DFT results

interstitial oxygen near the interface between amorphous HfO2 and the underlying amorphous InGaZnO4, on the amorphous HfO2 side of interface 2 at 5.5 Å, 2 Hf + 1 O neighbours in the +2 state and 3 Hf in the -2 state, Fermi level at the valence-band maximum of amorphous InGaZnO4, isolated O2 molecules as reservoir
functional: DFT-HSE06
remark: one site in one model; the defect moves or rebonds away from this site; not checked against measurements
formation energy of the +2 charge state: -1.92 eV
formation energy of the 0 charge state: 0.77 eV

an O vacancy near the interface of HfO2 on GaN(0001), 3.9 Å into the amorphous HfO2 from interface 2, the N face, (000-1), of GaN against HfO2, at a site bonded to 4 Hf, Fermi level at the VBM of GaN, against O2 molecules
functional: DFT-r2SCAN
remark: one site in one model; not checked against measurements
formation energy of the +1 charge state: 4.29 eV
formation energy of the 0 charge state: 6.45 eV

c-C(CH2)CCCHCH(O)/Ir(100)
functional: optB88-vdW//rev-vdW-DF2
remark: the same calculation in rev-vdW-DF2 missed its lab check
formation energy relative to CH4(g), H2O(g) and H2(g): 6.53 eV

SiH2CH3 adsorbed on Si-terminated tetragonal WSi2(112) precovered with 14.5 Si per nm², 1.24 nm² cell
functional: RPBE//rev-vdW-DF2
remark: the same calculation in rev-vdW-DF2 missed its lab check on clean surfaces; the search may have missed a lower arrangement of the layer
formation energy relative to CH4(g), SiH4(g) and H2(g): -0.07 eV

interstitial O in amorphous In-Ga oxide (In:Ga = 3:1), at a site where it rests at charge 0 as a peroxide ion, with O bonded to Ga at 2.07 Å, In at 2.25 Å, In at 2.61 Å, and O bonded to In at 2.05 Å, In at 2.19 Å, Fermi level at the conduction band minimum, against ½O2
functional: DFT-HSE06
remark: a learned potential made the glass; not checked against measurements, and a related check on crystals missed; one site in one model; includes a lasting rearrangement of the glass
energy required to form the defect in charge state -2: -0.11 eV

CCH2CHC* on O-precovered Rh(211), 5.6 O nm⁻², A = 1.07 nm²
functional: optB88-vdW//rev-vdW-DF2
remark: the same calculation in rev-vdW-DF2 missed its lab check on clean surfaces; the layer rearranges into a higher form than its reference, and a lower one may exist; the search may have missed a lower arrangement of the layer
formation energy with CH4(g) and H2(g) as reference states: 4.33 eV
E_ads − E_ads(clean surface), positive if weaker: 0.70 eV

adsorbed Mo atom on the Si-terminated (110) surface of Mo3Si carrying 5.9 preadsorbed Si per nm², A = 1.35 nm²
functional: optB88-vdW//rev-vdW-DF2
remark: the same calculation in rev-vdW-DF2 missed its lab check on clean surfaces; the surface itself rearranges
E_form relative to bulk Mo: 0.46 eV
E_ads − E_ads(clean surface), positive if weaker: -0.72 eV

interface-adjacent O vacancy in the SiO2/4H-SiC(1-100) heterostructure, 3.1 Å into the amorphous SiO2 from interface 1, at a site bonded to 2 Si, Fermi level at the VBM of 4H-SiC, against O2 molecules
functional: DFT-r2SCAN
remark: one site in one model; not checked against measurements
formation energy of the 0 charge state: 5.85 eV

hydrogen at an interstitial site near the junction of orthorhombic-phase Hf0.5Zr0.5O2(100) and amorphous Al2O3, 1.4 Å into the orthorhombic Hf0.5Zr0.5O2 from interface 1, bonded to 1 O + 1 Zr at charge +1, bonded to 2 Hf + 1 Zr at charge -2, Fermi level at the VBM of orthorhombic Hf0.5Zr0.5O2, against H2 molecules
functional: HISS
remark: one site in one model; not checked against measurements
formation energy of the +1 charge state: -3.60 eV
formation energy of the -1 charge state: 5.77 eV
formation energy of the -2 charge state: 12.46 eV

SiH2I adsorbed on Co/Si-terminated CoSi(100) precovered with 3.2 Me-amd per nm², 1.56 nm² cell, Me-amd: N,N'-dimethylacetamidinate
functional: RPBE//rev-vdW-DF2
remark: the same calculation in rev-vdW-DF2 missed its lab check on clean surfaces; the layer has a lower arrangement that the search missed
formation energy relative to SiH4(g), HI(g) and H2(g): -0.11 eV

CHCHCHCHCHC adsorbed on the Pt (111) facet
functional: rev-vdW-DF2
remark: this method missed its lab check
formation energy with CH4(g) and H2(g) as reference states: 5.69 eV

OH adsorbed on Al/Rh-terminated RhAl(110) precovered with 3.0 AlCl per nm², 1.01 nm² cell
functional: RPBE//rev-vdW-DF2
remark: the same calculation in rev-vdW-DF2 missed its lab check on clean surfaces; the search may have missed a lower arrangement of the layer
formation energy with H2O(g) and H2(g) as reference states: -0.14 eV
E_ads − E_ads(clean surface), positive if weaker: 0.04 eV

HCO adsorbed on the Ru(0001) surface with 1.3 preadsorbed Cp ligands per nm², A = 1.59 nm²
functional: rev-vdW-DF2
remark: this method missed its lab check on clean surfaces; an adsorbed state may be short-lived
formation energy relative to CH4(g), H2O(g) and H2(g): 1.13 eV

O vacancy near the a-Al2O3/ZnO(11-20) interface, 2.3 Å into the ZnO from interface 1, at a site bonded to 4 Zn, Fermi level at the VBM of ZnO, against O2 molecules
functional: DFT-r2SCAN
remark: one site in one model; not checked against measurements
formation energy of the +2 charge state: 1.71 eV
formation energy of the +1 charge state: 3.19 eV
formation energy of the 0 charge state: 4.16 eV

CHCNH adsorbed on Al/Cu-terminated θ-CuAl2(101)
functional: rev-vdW-DF2
remark: this method missed its lab check
formation energy relative to CH4(g), NH3(g) and H2(g): 2.99 eV

Ga on Al's site near the interface of amorphous Al2O3 on amorphous In3GaZn2O8, 1.2 Å into the amorphous Al2O3 from interface 2, at a site bonded to 4 O, Fermi level at the VBM of amorphous In3GaZn2O8, against α-Ga and fcc Al
functional: DFT-r2SCAN
remark: one site in one model; not checked against measurements
formation energy of the 0 charge state: 2.89 eV